Calculated properties

Compound; Space group; System; Functional; Remark; Result
an O vacancy near the interface of HfO2 on GaN(0001); -; 2.1 Å into the amorphous HfO2 from interface 2, the N face, (000-1), of GaN against HfO2, at a site bonded to 3 Hf; HISS; "one site in one model; a lower structure may be missing; the same calculation in HSE06 missed its lab check"; Fermi level position above the GaN VBM where the stable charge state changes between +2 and +1 2.86 eV
amorphous In-Ga-Zn oxide (In:Ga:Zn = 2:1:3); -; Zn atom (bonded to 4 O at 1.97 to 2.03 Å), defect-free, quenched sample 4; r2SCAN with semicore states; "such values missed their lab check; a learned potential made the glass"; ⁶⁷Zn quadrupole coupling constant (C_Q) -4.2 MHz
(111) face of bare iridium; -; ordered monolayer of the carboxylic acid C12H25NO2 (R-COOH → RCOO* + ½ H2, R = 11-aminoundecyl), 1-molecule cell, 5.24 molecules/nm²; rev-vdW-DF2; -; "number of gauche defects in the chains 0 per cell; mean number of adsorbate–substrate bonds 2 per molecule; average length of the bonds between the molecule's oxygen and surface iridium 2.11 angstrom"
bare β-Si3N4(10-10); -; "surface Si atom (bonded to 3 N, and to N of the adsorbate; 0.2 Å above the adsorbate-free surface's top heavy atom) beside intact adsorbed NH3, coverage 0.76 per nm²"; HSE06 ΔSCF on r2SCAN+rVV10 geometries; its lab check passed, but had no case like this; "BE(Si 2p3/2) relative to E_vac of the surface prior to adsorption (single-line experimental calibration) 108.38 eV; Si 2p3/2 CLS relative to the substrate component 0.94 eV"
amorphous oxide of In and Zn in the atomic ratio 1:2; -; "O atom (bonded to 1 In and 3 Zn; 3.66 Å from the defect) at interstitial H (charge +1; as a hydroxyl; nearest metals Zn at 2.4 Å, Zn at 2.4 Å, Zn at 2.5 Å, Zn at 2.6 Å and In at 2.6 Å)"; HSE06 on r2SCAN geometries; "such values missed their lab check; a learned potential made the glass; the sign means little, as η is near 1"; ¹⁷O quadrupolar coupling constant C_Q -1.30 MHz
the gas-phase protolysis TaBr2F3 + HF → TaBrF4 + HBr; -; -; transition-state theory with Eckart tunneling on ωB97M-V//ωB97X-D3(BJ); "this method missed its lab check on rates; overstated, as the saddle lies below the reactants"; "log10 of the per-collision reaction probability at 100 °C in the high-pressure limit -2.6; log10 of the per-collision reaction probability at 200 °C in the high-pressure limit -2.9; log10 of the per-collision reaction probability at 300 °C in the high-pressure limit -3.1; log10 of the per-collision reaction probability at 400 °C in the high-pressure limit -3.3"
Ta4Pd3Te16 (tantalum palladium telluride); No. 12; r²SCAN geometry, b < c < a setting; r2SCAN + spin-orbit coupling; without dispersion, so weakly bound layers or chains may lie too far apart; resistivity scaling figure of merit ρλ (constant-λ approximation, from orientation-averaged σ) 55.4 ×10⁻¹⁶ Ω m²
the aqueous cleavage of the Si-N bond of Si(OSiH3)(NH2)2-NHSiH3 (a cluster model of silicon oxynitride) by HF with HCl; -; 3 further explicit waters, etchant at 1 mol/L, its parts already together, an alternative to the lowest path found, associative path; PBE0-D3(BJ)/SMD//B3LYP-D4; "this method missed its lab check; ωB97M-V's Si-N barriers are far below those from measured etch rates"; largest free energy barrier at 25 °C measured from the reactants or any preceding minimum 33.9 kJ mol⁻¹
clean (111) surface of rhodium; -; "surface Rh atom (bonded to 9 Rh, and to N of the adsorbate; 0.1 Å above the adsorbate-free surface's top heavy atom) beside intact adsorbed HNEt2, surface coverage 1.01 nm⁻²"; r2SCAN ΔSCF on r2SCAN+rVV10 geometries; its lab check passed, but had no case like this; "Rh 3d5/2 BE (vs. EF, one-point calibration to experiment) 307.15 eV; Rh 3d5/2 CLS relative to the substrate component -0.07 eV; initial-state component of the Rh 3d5/2 binding energy shift with respect to the substrate line -0.23 eV; Rh 3d5/2 core-level shift from the substrate line (final-state part only) 0.16 eV"
Ru(CO)5 on Ru(0001) with 7.5 preadsorbed H atoms per nm²; -; cell cross-section 1.59 nm^2; optB88-vdW//rev-vdW-DF2; "the same calculation in rev-vdW-DF2 missed its lab check on clean surfaces; a ligand is bound by another atom than usual; it may split as it lands; an adsorbed state may be short-lived"; shift in adsorption energy vs. the clean surface (positive if weaker) 0.21 eV
ScAl intermetallic; No. 221; B bound to the Al vacancy; RPBE on rescaled r2SCAN geometries; not checked against measurements; "log10 of the vacancy concentration per host atom required to trap 50% of the B at 100 °C -7.3; log10 of the vacancy concentration per host atom required to trap 50% of the B at 400 °C -4.4; log10 of the vacancy concentration per host atom required to trap 50% of the B at 800 °C -3.1"
5-atom Zn cluster on bare β-Mo2N(001); -; before reaction with the surface; DFT-PBEsol; the same calculation in r2SCAN+rVV10 missed its lab check; E_upright/heaped − E_flat 1.62 eV